1. clean GaN(10-10), reaction N2H4(g) → NH2* + NH2* (dissociative adsorption; NH2 goes to the Ga atom and NH2 to the N atom) at two top atoms that face each other across a trough (bare Ga and bare N), 1.32 nm² cell: r²SCAN+rVV10 Bader charge of reacting Ga (TS) 1.73 e
2. α-cristobalite SiO2(101) with 4.9 Q³ silanols/nm², O atom (in HORu; bonded to H and Ru; accepting an H bond from O) of the adsorbed product of the step O-Ru(EtCp)* + H2O + H2O → O-Ru(OH)* + EtCpH + H2O (earlier: Ru(EtCp)(dmpd) binds at O-H and loses dmpd as Hdmpd; dmpd = 2,4-dimethylpentadienyl), adsorbed at an areal density of 0.61/nm²: r²SCAN on r²SCAN+rVV10 geometries (remark: the product may have lower forms) Bader effective charge of oxygen in the ground state -1.20 e, final-state Bader charge of O, including the core-hole charge -0.74 e, local spin magnetic moment on O in the ground state 0.13 μB, O local magnetic moment (spin part, with core hole) 0.03 μB, gain in QTAIM electron population of the adsorbate due to the core hole (exaggerates the charge transfer) 0.30
3. the reaction Ir(CH2CHCH2)3* → Ir(CH2CHCH2)2* + CH2CHCH2* on Ir(111) precovered with 5.6 CO per nm², 1.61 nm² cell: r²SCAN+rVV10//rev-vdW-DF2 (remark: the same calculation in rev-vdW-DF2 missed its lab check on clean surfaces' barriers; the barrier may be too high, as the path starts above the reactants' lowest state; no saddle was found on the path) energy of the highest point on the proposed path relative to the adsorbed reactant 0.52 eV
4. CoCl(ads) on (Co,Si)-terminated CoSi(100) with H preadsorbed at 15.4 nm⁻², 1.17 nm² surface supercell: rev-vdW-DF2 (remark: the program warned about an electronic state) minimum adsorbate–surface Co–Si distance 2.21 Å, shortest adsorbate-surface Co-Co bond length 2.59 Å, adsorbate Co–Cl bond length 2.15 Å
5. hydroxylated α-Al2O3(0001), with 15.3 bridging OH per nm², band of the scissor of CH2 bonded to two C (mixed with the bend of CH bonded to two C and Ru; 2 modes per cell) at the reacting site after the step Ru(chd)(CO)3 → Ru(chd)(CO)2* + CO (chd = 1,3-cyclohexadiene), 1.4 nm² cell: r²SCAN+rVV10 (remark: the product may have lower forms) share of the assigned vibration in the band 65 %
6. Si (elemental silicon), Se-N pair (Se_Si–N_i), ground-state configuration in each charge state: hybrid DFT (HSE06) min eig(Pij), elastic dipole tensor, q = +1, EF − E_VBM = 0 (positive for expansion) 2.8 eV, intermediate principal component of the defect elastic dipole in charge state +1, Fermi energy at the valence-band maximum, positive for a defect that expands the host 4.3 eV, largest principal elastic dipole component, q = +1, Fermi level referenced to and set at the VBM (positive sign for lattice dilation) 20.3 eV
7. the reaction Al(C2H5)(dmap)* → Al(C2H5)* + dmap* on Al-terminated Ni2Al3(10-11), dmap: 1-dimethylamino-2-propoxide: r²SCAN+rVV10//rev-vdW-DF2 (remark: the same calculation in rev-vdW-DF2 missed its lab check; DFT didn't follow the whole path) ETS − EIS, with the adsorbed reactant as initial state 0.93 eV
8. bare Rh(111) surface, ordered monolayer of the amine C8H19N (R-NH2 → RNH2*, R = octyl), packing density 4.02 molecules/nm², 1 per supercell: rev-vdW-DF2 total number of gauche linkages in the tails 0 per cell, ⟨N_bonds⟩ (molecule–surface) 1 per molecule, N_ads–Rh_surf bond distance 2.15 Å
9. MgO (Fm-3m), Sc on Mg's site next to Sc on Mg's site, charge +1, spin 1/2, about D2h symmetry, nucleus: O with 5 Mg at 2.09 to 2.13 Å and 1 Sc at 2.17 Å, 2.17 Å from the atom with the most spin, mean of 4 alike: PBEsol on HSE06 geometries isotropic hyperfine parameter a for ¹⁷O 0.90 MHz, ¹⁷O anisotropic hfi parameter (A∥ − a)/2 -2.08 MHz, oxygen-17 quadrupole coupling constant (QCC) -0.37 MHz, net unpaired spin inside the atomic Voronoi polyhedron 0.018 electrons
10. the gas-phase protolysis Ru(acac)3 + HI → Ru(acac)2I + Hacac, Hacac: acetylacetone (enol), acac: acetylacetonate: ωB97X-D3(BJ) d(Ru–I) of the new bond in the first product 2.54 Å, BO_Mayer(Ru–I) of the new bond in product 1 1.15, q_Hirshfeld(Ru) in product 1 0.51 e, d(H–O) of the new bond in the second product 1.01 Å, Mayer bond order of the second product's new hydrogen–oxygen bond 0.86
11. aqueous conversion of [Mg(C2H3O2)(OH)(H2O)4] (octahedral, singlet, ligand bound by 1 carboxyl O) to [Mg(C2H3O2)(OH)(H2O)2] (trigonal bipyramidal, singlet, ligand bound by 2 carboxyl O), balanced by liquid water; ligand, in any protonation state: acetate: ωB97M-V/SMD//B3LYP-D4 with no outer waters (remark: not checked against measurements) standard Gibbs energy change at 25 °C 3.5 kJ mol⁻¹
12. adsorbed CH3C(CH2)OH on the Al/Cu-terminated (001) facet of the η2 phase of CuAl (lattice parameters a > c > b): RPBE//rev-vdW-DF2 (remark: the same calculation in rev-vdW-DF2 missed its lab check on binding energies) adsorption free energy in the harmonic approximation at 200 °C and 10 Pa 0.60 eV, adsorption free energy in the harmonic approximation at 300 °C and 10 Pa 0.88 eV, adsorption free energy in the harmonic approximation at 400 °C and 10 Pa 1.16 eV
13. amorphous Ga-Zn oxide (Ga:Zn = 2:1), O atom (bonded to 3 Ga at 1.88 to 1.90 Å), defect-free, quenched sample 4: r²SCAN with semicore states (remark: such values missed their lab check; a learned potential made the glass) ¹⁷O QCC (C_Q) 6.01 MHz
14. the aqueous cleavage of the Si-Si bond of Si(SiH3)(OH)2-SiH3 (a cluster model of silicon) by HF, 4 further explicit waters, etchant at 1 mol/L, associative path: ωB97M-V/C-PCM//B3LYP-D4 (remark: this method missed its lab check) relative Gibbs energy of the pre-reactive complex (25 °C, separated reactants as zero) 21.7 kJ mol⁻¹, relative Gibbs energy of TS1 (Si-F formation, 25 °C, separated reactants taken as zero) 69.4 kJ mol⁻¹, Gibbs free energy of the intermediate (adduct) relative to the separated reactants at 25 °C 48.3 kJ mol⁻¹, Gibbs free energy of TS2 (Si–Si cleavage with 2 H transfers) relative to the separated reactants at 25 °C 78.9 kJ mol⁻¹, ΔGPC relative to isolated reactants (T = 25 °C) -113.3 kJ mol⁻¹
15. decomposition of adsorbed Mo(N(CH3)2)4 to adsorbed Mo(CH3NCH2)(N(CH3)2)3 and adsorbed H on molybdenum (321) precovered with 5.4 silicon atoms per square nanometer, 1.67 nm² surface supercell: optB88-vdW//rev-vdW-DF2 (remark: the same calculation in rev-vdW-DF2 missed its lab check on clean surfaces' barriers) ETS − EIS, with the adsorbed reactant as initial state 0.65 eV, apparent activation energy relative to the gas-phase reactant -0.77 eV
16. molecular O2 at an interstitial site in a-In-Zn-O (In:Zn atomic ratio 1:1), at a site beside a void where it rests at charge 0 as a triplet O2 molecule, with O bonded to no metal, and O bonded to In at 2.41 Å, In at 2.62 Å: HSE06 (relaxed in HSE06) (remark: a learned potential made the glass; not checked against measurements, and a related check on crystals missed; one site in one model) Ec − ε(0/-2) 0.44 eV
17. polar Pca2_1 Hf0.5Zr0.5O2(001) slab between the N faces of two TiN(111) electrodes shorted together, 8 cation planes thick, ordered alloy, rock-salt TiN strained to fit the film, abrupt single-domain model, polarization counted from cubic fluorite, with 1/2 O added and 1/2 H added for each outermost cation at its top interface, polarized away from the top interface: RPBE on r²SCAN+rVV10 geometries (remark: not checked against measurements; an electrode reconstructed; an electrode reconstructed in the reference capacitor; includes any change in the interface's reconstruction) hydroxylation energy of the stoichiometric interface relative to O2 and H2 at 0 K, uncorrected -3.07 eV per OH added
18. Sc-substituted Pbca HfO2 (antipolar orthorhombic), Sc/(all cations) = 6.25%, compensating O vacancy site fraction = 1.56%, εxx = εyy = 0% referred to the polar phase's (111) plane, this phase's own lowest-energy orientation, one SQS realization, Hf30Sc2O63: r²SCAN+rVV10 (remark: not checked against measurements) minimum pseudocubic lattice parameter 5.004 Å, intermediate pseudocubic lattice parameter 5.055 Å, longest edge of the pseudocubic cell 5.227 Å
19. TaC (Fm-3m), dissolved Fe, rich limits set by the pure elements or spontaneous vacancies, ignoring other compounds: PBEsol on r²SCAN geometries (remark: not checked against measurements) activation energy for interstitial diffusion at equilibrium under Ta-rich conditions, referenced to the most stable site 5.01 eV, activation energy for interstitial diffusion at equilibrium under C-rich conditions, referenced to the most stable site 5.44 eV
20. bare (110)-oriented RuAl surface, ordered monolayer of the thiol C2H6S (R-SH → RS* + ½ H2, R = ethyl), packing density 3.99 molecules/nm², 1 per supercell: rev-vdW-DF2 (remark: r2SCAN+rVV10's magnetism here may be an artefact) ⟨N_bonds⟩ (molecule–surface) 2 per molecule, avg. bond length, adsorbate S to substrate Ru 2.34 Å
21. O vacancy with 2 H atoms added near the interface between Al2O3 and GaN(0001), amorphous Al2O3 on GaN(0001) (Ga face), interface no. 1, 0.8 Å from the interface into the Al2O3: DFT (r2SCAN) (remark: one site in one model; not checked against measurements) Eb relative to 2 free H atoms (positive if bound), at fixed charge q = 0 4.83 eV, dissociation energy into 2 free H atoms, Fermi level at the CBM of GaN 4.83 eV
22. W2C (tungsten semicarbide) (P-31m, No. 162), Li impurity, rich limits from the elemental reference phases or the onset of spontaneous vacancy formation, neglecting secondary compound phases: optB86b-vdW on r²SCAN geometries (remark: not checked against measurements) activation energy for interstitial diffusion at equilibrium under W-rich conditions, referenced to the most stable site 4.45 eV, activation energy for interstitial diffusion at equilibrium under C-rich conditions, referenced to the most stable site 4.53 eV
23. all-amorphous Al2O3-on-SiO2 stack, O atom (bonded to 3 Al at 1.74 to 1.85 Å; 4.5 Å from the defect's centre; 5.3 Å into the amorphous Al2O3 from the interface) at an O vacancy (charge 0; 3.7 Å into the amorphous Al2O3 from the interface) in a stack: HSE06 ΔSCF (remark: atoms' shifts narrowly missed their lab check; one small model of the interface) ΔEB(O 1s) referenced to the average line position inside the a-Al2O3 layer without the defect -0.18 eV
24. near-interface Si dangling bond backed by three O, SiO2 on Si(001), 3.1 Å into the amorphous SiO2 from interface 1, total charge 0, reaction: Si-F + H2O → Si-OH + HF: hybrid DFT (HSE06) (remark: one path at one site in one model; not checked against measurements) energy of the reaction's starting structure, taking the isolated uncharged passivated site plus H2O in vacuum as zero -0.16 eV, energy of the activated complex (ref. charge-neutral passivated site alone and free H2O) 1.32 eV, final-state energy relative to the isolated neutral passivated site and gas-phase H2O 0.23 eV